According to LAK on r²SCAN geometries, an O atom (bonded to 1 In and 2 Ga; 2.52 Å from the defect) at an O vacancy holding one H (charge -1; as H on metal; the missing O was bonded to 3 In and 1 Ga; nearest metals Ga at 2.0 Å, Ga at 2.2 Å, In at 2.3 Å, In at 2.3 Å and In at 2.9 Å) in amorphous InGaZnO4 (remark: such values missed their lab check; a learned potential made the glass; metals trap two of the electrons, and in HSE06 such forms are almost never as stable as charge +1; includes a lasting rearrangement of the glass) has a ¹⁷O QCC (C_Q) of 6.25 MHz.